First-principles data

Formula  Case  Functional  Remark  Result
β-Si3N4(0001) with surface group densities of 6.0 nm⁻² for OH and 6.0 nm⁻² for NH  etch step (*N)2SiF2 + HF(g) + H2O(g) → (*N)SiF3 + *NH + H2O(g) (HF breaking the Si-N back bond, with H2O as the proton's relay; once the site has reacted with 1 HF; the site also has a dative bond to *NH2), supercell cross-section 1.50 nm²  r²SCAN+rVV10  one edge is a state of the slab's back; the surface is metastable, as it has a lower form  vacuum-referenced highest occupied eigenvalue of the slab prior to the step -6.40 eV; lowest unoccupied orbital energy of the initial slab on the absolute vacuum scale -1.77 eV; highest occupied eigenvalue of the reacted slab, referenced to the vacuum level, with no gas-phase products present -6.21 eV; vacuum-referenced energy of the slab's lowest unoccupied state after reaction and desorption of any volatile product -1.58 eV
otherwise clean silicon(001) with the 2×1 reconstruction  reaction AlCl2* → AlCl* + Cl* (decomposition of an adsorbed fragment; the group's Cl moves to a surface Si atom that is three or more bonds from its site) at neighbouring atoms of two dimers in one row (Si-AlCl2 and Si-Cl), slab area 2.36 nm² per cell  r²SCAN+rVV10  its k-points omit Γ, so the gap may be too wide; the surface rearranged as it relaxed  position of the slab's highest filled level on the vacuum scale prior to the reaction step -5.60 eV; position of the initial slab's lowest empty electronic state relative to E_vac -5.03 eV